According to TASK, near-interfacial O_i defect in an a-Al2O3/a-InGaZnO4 stack (0.8 Å into the amorphous InGaZnO4 from interface 1, bonded to 1 O at charge +2, bonded to 1 Al + 1 Ga + 1 Zn at charge -2) (remark: one site in one model; a metastable level in HSE06; the glass itself may hold the carrier; includes a wider rearrangement of the stack; the defect moves or rebonds away from this site; not converged with the cell's size; the same calculation in HSE06 missed its lab check) has a thermodynamic charge-state transition energy (0/-1) measured from the valence band top of amorphous InGaZnO4 of 0.17 eV and a thermodynamic charge-state transition energy (-1/-2) measured from the valence band top of amorphous InGaZnO4 of 0.08 eV.
At the DFT (r2SCAN) level, wurtzite GaN with Dy on 8.33% of the cation sites (stress-free, one quasi-random Ga44Dy4N48 cell) (remark: the same calculation in HSE06 missed its lab check; 4f levels left out) shows a calculated bandgap energy (counting any defect levels) of 2.34 eV.
According to r²SCAN+rVV10, the reaction O-H* + W(NtBu)2(NMe2)2 → O-W(NtBu)2(NMe2)* + HNMe2 (first ligand exchange) on α-cristobalite SiO2(101) with 4.9 single silanols per nm² (1.63 nm² cell) (remark: not checked against measurements) has an adsorption energy of the reactant before it reacts (negative values mean binding) of -1.22 eV, an energy of the separated products relative to the separated reactants of -1.14 eV, an E_rxn at the most stable site found (separated products vs. separated reactants) of -1.33 eV, an energy of the adsorbed products relative to the separated reactants, before desorption of -1.80 eV and a desorption energy of the gaseous product of 0.67 eV.
At the LAK ΔSCF on r²SCAN geometries level, a Ga atom (with a share of the trapped electrons; neighbours O at 1.85, 1.89 and 1.92 Å; nearest metal Ga at 2.51 Å; 1.54 Å from the defect) at an O vacancy (charge 0; the missing O was bonded to 1 In and 2 Ga; nearest metals Ga at 1.5 Å, Ga at 1.6 Å, In at 2.7 Å, Zn at 3.3 Å and In at 3.5 Å) in amorphous In-Ga-Zn oxide (In:Ga:Zn = 1:3:2) (remark: not checked against measurements; a learned potential made the glass) shows a Ga 2p core-level binding energy shift relative to the Ga average in the defect-free film of -0.33 eV.
According to TASK on r²SCAN+rVV10 geometries, a shorted capacitor of tetragonal (P4mm) PbTiO3 (001) between RuO2-ended SrRuO3(001) electrodes (17 cation planes thick, ending in PbO, cubic perovskite SrRuO3 strained to fit the film, abrupt single-domain model) (remark: not checked against measurements; a band edge is near the Fermi level in r2SCAN+rVV10, so carriers may spill into the film) has an electric field across the film thickness (negative when opposing the polarisation) of -4.6 MV/cm.
According to HSE06 (partly with r²SCAN force constants) + T-matrix and Boltzmann transport, interstitial H in diamond-cubic Ge (charge -1, no free-carrier scattering) (remark: the same calculation in r2SCAN missed its lab check on dopants that give free carriers; from a small supercell, whose images affect the defect strongly) has a threshold defect concentration (10% decrease in lattice thermal conductivity κ_lat, 300 K) of 2e+19 cm^-3 and a threshold defect concentration (50% decrease in lattice thermal conductivity κ_lat, 300 K) of 3.9e+20 cm^-3.
At the HSE06 (partly with r²SCAN force constants) + T-matrix and Boltzmann transport level, interstitial H in zinc-blende InP (charge -1, no free-carrier scattering, 1e20 defects/cm³) (remark: the same calculation in r2SCAN missed its lab check on dopants that give free carriers; the defect's scattering is probably a little low; rough, as an atom is too loosely held to be harmonic; rough, as it relaxed to another structure than r2SCAN's; that move may be an artifact of one k-point) shows a mean phonon scattering rate at 0.5 THz due solely to defect-induced IFC changes of 1.1 ns⁻¹, a mean phonon scattering rate at 1 THz due solely to defect-induced IFC changes of 96 ns⁻¹, a mean phonon scattering rate at 1.5 THz due solely to defect-induced IFC changes of 30 ns⁻¹, a mean phonon scattering rate at 2 THz due solely to defect-induced IFC changes of 48 ns⁻¹ and a mean phonon scattering rate at 3 THz due solely to defect-induced IFC changes of 36 ns⁻¹.
At the r²SCAN+rVV10 level, BMe3 adsorbed on hydroxylated monoclinic ZrO2(-111), with 4.5 bridging OH per nm² (coverage 0.75 per nm², intact) (remark: a bond of the surface opens) shows a shortest adsorbate–surface C–Zr distance of 2.85 Å, a shortest adsorbate–surface B–O distance of 1.58 Å, a largest Δr(B–C) upon adsorption of 0.093 Å and a largest Δr(C–H) upon adsorption of 0.016 Å.
According to PBEsol ΔSCF on r²SCAN+rVV10 geometries, a surface Al atom (bonded to 8 Ni and 6 Al, and to N of the adsorbate; 2.0 Å below the adsorbate-free surface's top heavy atom) beside adsorbed atomic N on clean NiAl(110) (coverage 1.08 per nm²) (remark: its lab check passed, but had no case like this; a bond of the surface opens) has an Al 2p3/2 BE shift from the substrate signal of 0.39 eV.
According to transition-state theory on rev-vdW-DF2//r²SCAN+rVV10, MoO2Br2 adsorbed on a full inhibitor layer of (dimethylamino)trimethylsilane (bound by SiMe3(NMe2) → SiC5H14N* + ½ H2; 2.0 per nm²), less one molecule per cell, on pristine Mo(110) (1.54 nm² cell, gas at 10 Pa) (remark: not checked against measurements; with estimated vibrations) has a log₁₀ of the equilibrium fractional surface coverage of the undissociated molecule at 400 °C, reactions excluded of 0.0.
At the PBEsol on HSE06 geometries level, Ge on N's site in wurtzite AlN in P63mc (charge +1, spin 1, about Cs symmetry, nucleus: Al with 3 N at 1.86 to 1.88 Å and 1 Ge at 2.28 Å, 2.28 Å from the atom with the most spin) (remark: the sign means little, as η is near 1) shows an aluminum-27 nuclear quadrupole coupling eQV_zz/h of -4.67 MHz.
At the rev-vdW-DF2 level, CH2 adsorbed on Al-terminated Al3Ti(110) shows a net Bader charge of the adsorbate of -1.49 e, a ΔΦ upon adsorption (1 adsorbate per 1.4 nm²) of -0.09 eV and an upper end of the adsorbate's harmonic vibrational spectrum of 2978 1/cm.
At the PBEsol on r²SCAN geometries level, Nb vacancy (V_Nb) in amorphous Ni60Nb40 (mean over sites) (remark: not checked against measurements; a learned potential made the glass; only 2 sites gave a value; sites were chosen for an easy hop of the host's atom) shows an energy to form the vacancy, with the removed Nb atom placed in bulk Nb of 2.59 eV.
According to optB88-vdW on rev-vdW-DF2 geometries, an ordered monolayer of the amine C4H11N (R-NH2 → RNH2*, R = butyl) on (-111) face of bare monoclinic HfO2 (remark: not checked against measurements; a small difference, which magnifies errors) has a ΔE_rxn per additional molecule for a coverage change from 2.29 to 4.58 nm⁻² (exothermic if negative) of -1.2 eV.
According to PBEsol on rescaled r²SCAN geometries, an unsupported 0.62-nm-thick nanosheet with (110) faces, made of RuSi in Pm-3m (3 atomic layers) (remark: not checked against measurements) has an excess energy with respect to bulk at 0 K of 0.499 eV/atom and an excess energy normalized by the nominal surface area at 0 K of 2.00 J/m2.
According to r²SCAN with HSE06 band edges, Cd substituting for Ga in hexagonal GaN (remark: this method missed its lab check) has a highest stable defect charge state of 0.00 e and a lowest stable charge state of -1 e.
According to r²SCAN+rVV10 on rev-vdW-DF2 geometries, an ordered monolayer of the alkyne C6H10 (R-C≡CH → RCC* + ½ H2, R = butyl) on bare Cu(111) (4.55 molecules per nm², 1 per cell) (remark: this kind of calculation missed its lab check; such changes were mostly too negative) has a work function change upon coating of -2.11 eV.
According to rev-vdW-DF2, the band of the antisymmetric deformation of CH3 bonded to Si (6 modes per cell) at the reacting site after the step Si-H* + SiMe3(NMe2) → Si-SiMe3* + HNMe2 on Si(110), with one H on each top Si atom (1.3 nm² cell) (remark: the product may have lower forms) has an intensity-weighted harmonic frequency ΣI_iω_i/ΣI_i of 1398 1/cm.
At the RPBE on rescaled r²SCAN geometries level, a free-standing 1.11 nm thick (0001) film of MoP in P-6m2 (7 atomic layers, both faces Mo-terminated, with 5.5 O atoms/nm² adsorbed in an ordered layer on the top face, 300 K, current along [11-20]) (remark: not checked against measurements) shows a ballistic electrical conductance per unit width with a rigid -0.2 eV shift of the Fermi level of 9.28 G₀/nm, a ballistic electrical conductance per unit width with a rigid -0.1 eV shift of the Fermi level of 8.35 G₀/nm, a ballistic electrical conductance per unit width with a rigid +0.1 eV shift of the Fermi level of 6.30 G₀/nm and a ballistic electrical conductance per unit width with a rigid +0.2 eV shift of the Fermi level of 5.78 G₀/nm.
At the hybrid DFT (HSE06) level, Fe substituting for Si in 4H-SiC in P63mc (on the 2b site with 4 C neighbours at a mean 1.89 Å) (remark: a charge may not be stable; this method missed its lab check) shows a lowest stable charge state of -2 e.
At the TASK level, L21 AgAuZn2 (remark: not checked against measurements) shows a ρλ at constant λ of 8.59 ×10⁻¹⁶ Ω m².
According to PBEsol (partly with r²SCAN force constants) + T-matrix and Boltzmann transport, Ni substituting for In in cubic In2O3 (S6-symmetric In site, charge +1, no free-carrier scattering, 1e20 defects/cm³) (remark: the same calculation in r2SCAN missed its lab check on dopants that give free carriers; the defect's scattering is probably a little low; the change in the bonds probably reaches beyond the atoms calculated) has a κL (300 K, boundary MFP 20 nm) of 3.38 W/(m·K), a κL (300 K, boundary MFP 100 nm) of 5.62 W/(m·K) and a κL (300 K, boundary MFP 1000 nm) of 9.45 W/(m·K).
At the PBE0-D3(BJ)//ωB97X-D3(BJ) level, the fragmentation of an isolated Cu(NH2)2 molecule into Cu(NH2)⁻ and NH2 upon electron attachment (remark: not checked against measurements; the double hybrid and the other functionals disagree) shows a thermodynamic threshold energy at 0 K of 2.06 eV.
At the DFT-PBEsol level, hexagonal Cu3P (r2SCAN structure) shows a vF (Fermi-surface average) of 5.84 ×10⁵ m/s.